Simulation summary

Compound  Space group  System  Method  Remark  Net spin on all the Au atoms [electrons]  Net spin on all the Na atoms [electrons]  Net spin on all the Si atoms [electrons]
diamond cubic Si  Fd-3m  Au on Si's site next to interstitial Na, charge +1, spin 1/2, about Cs symmetry  HSE06  the ground state is unsure  0.16  0.01  0.83